When Rb4Cu7Se7 (C2221) is calculated with r2SCAN+rVV10, the E_f is -0.54 eV/atom.